monoclinic Ta5Ni (C2/m), (100) slab, spin polarization neglected by DFT (r2SCAN) => surface energy σ 2.75 J/m2